Calculated properties

the thallium indium oxide TlInO2 (R-3m) was studied in r²SCAN, where its DOS effective mass of electrons mde equals 0.60 mₑ, its smallest principal value of the conduction-band effective mass tensor equals 0.25 mₑ, its m*e along the heaviest axis equals 0.33 mₑ, its density of states effective mass of holes mdh equals 3.01 mₑ, its hole effective mass in the lightest direction equals 0.49 mₑ and its effective hole mass mh* along the direction of largest mass equals 0.88 mₑ.
the Nb-Mo-Al compound NbMo2Al (P4_2/mmc) was studied in PBEsol, where its formation energy per atom equals -0.23 eV atom⁻¹.